Computed values

Calculations on Zn<sub>2</sub>V<sub>3</sub>MnO<sub>8</sub> [R-3m, #166] with BEEF-vdW (remark: doubtful: it includes the strain energy of another functional's geometry) yield a heat of formation of -2.0 eV/atom.

Calculations on Fe<sub>4</sub>PtPd<sub>3</sub> [P4/mmm, #123] with HISS yield a D(E) averaged from about 0.2 eV below to about 0.2 eV above E<sub>F</sub> of 0.309 states/eV per atom, a spin polarization ratio near the Fermi energy of -37.25 % and a largest atomic spin magnetic moment of 3.516 Bohr magnetons.

With HSE06 hybrid DFT, we obtain for Hf<sub>3</sub>ZrPd<sub>4</sub>Ge<sub>4</sub> [Pm, #6] (ε<sub>biax</sub> = -1% in the (001) plane) an E<sub>strained</sub> − E<sub>unstrained</sub> of 3.241 meV atom⁻¹ and a mean biaxial stress (tension positive) of -3.091 GPa.

With r2SCAN meta-GGA, we obtain for PInO3 [Pnma] a directional harmonic mean hole mass ⟨1/m<sub>h</sub>*⟩⁻¹ of 2.091 m₀, an isotropic shear modulus μ (Hill approximation) of 56.46 GPa, a Hill Young's modulus E<sub>H</sub> of 145.5 GPa, a ν (Hill average) of 0.288 and an isotropic aggregate V<sub>P</sub> of 5.979 km/s.

With r²SCAN+D3(BJ), we obtain for SbCl<sub>5</sub> (antimony pentachloride) [P2<sub>1</sub>/c, #14] (under 3 GPa) a directional harmonic mean hole mass ⟨1/m<sub>h</sub>*⟩⁻¹ of 2.036 m₀.

Calculations on Mg<sub>6</sub>Te<sub>5</sub>Se [C2/m, #12] (ε_[010] = -1.2%, uniaxial) with TPSSh yield a calculated E<sub>gap</sub> of 1.2 eV.

With HSE06 hybrid DFT, we obtain for BiPO4 [I41/amd] a calculated lowest direct bandgap of 6.095 eV and a median energy of optical transitions of 9.846 eV.

Calculations on LuMnRuGe<sub>2</sub> [I-4m2, #119] with MACE-MPA-0 (machine-learned potential) yield an atomic volume of 17 A^3/atom.

Calculations on VHf2Se6 [P-31m] with rVV10 yield a D(E) averaged from about 0.2 eV below to about 0.2 eV above E<sub>F</sub> of 0.537 states/eV per atom, a spin polarization ratio near the Fermi energy of 78.73 %, an isotropic shear modulus μ (Hill approximation) of 21.16 GPa, a Hill Young's modulus E<sub>H</sub> of 53.50 GPa, an elastic tensor component C<sub>11</sub> of 100.8 GPa and an elastic tensor component C<sub>12</sub> of 24.62 GPa.

With HSE06 hybrid DFT, we obtain for MgPt<sub>5</sub>Pd<sub>2</sub> [I4/mmm, #139] a heat of formation of -0.4 eV/atom.

With DFT-LDA, we obtain for Na<sub>2</sub>Sc<sub>2</sub>As<sub>2</sub>O [I4/mmm, #139] a D(E) averaged from about 0.2 eV below to about 0.2 eV above E<sub>F</sub> of 0.123 states/eV per atom.

With PET-MAD-S 1.6 (machine-learned potential), we obtain for Sc<sub>2</sub>S<sub>2</sub>Te [Immm, #71] (remark: without LO-TO splitting) an ω<sub>max</sub>(Γ) of 318 cm^-1.